Calculated properties

Calculations on an ordered monolayer of the amine C18H39N (R-NH2 → RNH2*, R = octadecyl) on bare Cu₂O(111) surface with optB88-vdW on rev-vdW-DF2 geometries (remark: this kind of calculation missed its lab check; a non-stoichiometric surface may be more stable; at one density or more, not every molecule is bonded to the surface; at one density or more, includes a rearrangement of the surface) yield a packing density with the lower energy per molecule (3.23 vs. 4.84) of 3.23 molecules/nm².
Calculations on the reaction HF(g) → HF(surface, split or whole) on monolayer H-terminated Si(110) (one H per top Si atom) after adsorbing 2.4 HF molecules per nm² (surface unit cell of 1.25 nm²) with r2SCAN+rVV10 (remark: this method missed its lab check on metals; a rebuilt layer, which a real surface needn't reach) yield a mean energy of reaction for building up this coverage from zero of -1.04 eV and a mean ΔE_rxn from 1.6 nm⁻² up to this coverage of -1.12 eV.
With ωB97M-V//ωB97X-D3(BJ), we obtain for the gas-phase dissociation RhCp(CO)(PH3) → RhCp(CO) + PH3 (remark: not checked against measurements; a ground state's spin is unsure) a BDE at 0 K of 1.90 eV.
With rev-vdW-DF2, we obtain for CH₃F(ads) → CH₃(ads) + F(ads) on Si-terminated C54-phase TiSi₂(111) (remark: this method missed its lab check) an Ea from the adsorbed reactant of 0.85 eV and an Ea,app (from the gas-phase reactant) of 0.66 eV.
Calculations on Ti:HfO₂ in the antipolar Pbca phase, 6.25 cation% Ti (unstressed, disorder represented by a single Hf₃₀Ti₂O₆₄ quasirandom cell) with HSE06 on r2SCAN+rVV10 geometries (remark: not checked against measurements) yield a calculated electronic band gap (counting any defect levels) of 4.70 eV.
Calculations on the reaction O-H* + HfCl4 → O-HfCl3* + HCl on amorphous InGaZnO₄ surface with an OH density of 6.9 nm⁻² (lateral cell area 1.16 nm², under 10 Pa of gas) with transition-state theory on optB88-vdW//r2SCAN+rVV10 (remark: r2SCAN+rVV10 missed its lab check on sticking probabilities; includes a rearrangement of the surface; one patch of a glass that a learned potential made; the adsorbed molecule has a nearly broken bond; the slab has a lower form) yield an Arrhenius activation energy of the reaction from the adsorbed state at 250 °C of 1.32 eV and a log10(k/s⁻¹) from the adsorbed state at 250 °C of 0.1.
Calculations on an inhibitor layer of isopropanol (bound by iPrOH → C3H7O* + ½ H2) on clean (110) surface of molybdenum (inhibitor coverage 0.7 nm⁻² (molecules), 1.54 nm² cell) with r2SCAN+rVV10 yield a workfunction of 4.23 eV.
Calculations on the decomposition of surface-bound CHCH₂CH₂C to surface-bound CCH₂CH₂C and hydrogen adatom on Ir(111) with RPBE//rev-vdW-DF2 (remark: the saddle has no imaginary mode on a rigid slab) yield an Ea from the adsorbed reactant of 0.05 eV.
With r2SCAN+rVV10, we obtain for (Be, Si)-codoped w-AlN with Be on 4.17% and Si on 4.17% of cation sites (unstressed single-domain crystal, disorder represented by a single Al₄₄Be₂Si₂N₄₈ quasirandom cell) (remark: not checked against measurements) a stiffness matrix element C11 of 410 GPa, a stiffness matrix element C12 of 139 GPa, a stiffness matrix element C13 of 106 GPa, a stiffness matrix element C33 of 387 GPa and a stiffness matrix element C44 of 124 GPa.
Calculations on the reaction O-H* + O-AlMe(OiPr)* → (O)2Al(OiPr)* + CH4 (later ligand exchange; following O-H* + AlMe2(OiPr) → O-AlMe(OiPr)* + CH4; the grafted Al is bonded to one O and one OH of the surface) on amorphous SiO2 with 4.1 OH per nm² (1.45 nm² cell) with r2SCAN+rVV10 (remark: not checked against measurements; one patch of a glass that a learned potential made) yield an energy of reaction to the separated products of -0.02 eV and a reaction energy to the separated products at the best site found of -0.20 eV.
Calculations on rutile-phase TiO₂ containing 1 Al and 1 Ta in place of Ti atoms per 8 formula units (lowest-energy configuration found, (110) film under 0% biaxial strain, space group Cm, ideal rutile axes with a ≤ b) with DFT (PBEsol) (remark: not checked against measurements; for one orientation of the dopants; undoped rutile TiO2 comes out much too soft; includes local shifts around the defects) yield an average polar displacement of Ti along a of 0.024 Å, an average polar displacement of Ti along b of 0.024 Å and an average polar displacement of Ti along c of 0.036 Å.
With DFT (r2SCAN), we obtain for the copper-silicon pair (Cu(Zn)–Si(Zn)) in ZnO (q = +1) a Bader charge of one O atom 1.2 Å from the defect center of -1.50 e, a net Bader charge of one oxygen atom located 2.4 Å from the center of the defect, for the lower-valued of 2 kinds of site there of -1.49 e, a Bader charge of one O atom 2.4 Å from the defect center (higher value of the 2 types at that distance) of -1.24 e, a Bader charge of one O atom 2.5 Å from the defect center of -1.25 e, a Bader charge of one O atom 2.6 Å from the defect center of -1.49 e and a Bader charge of one Zn atom 2.9 Å from the defect center of 1.29 e.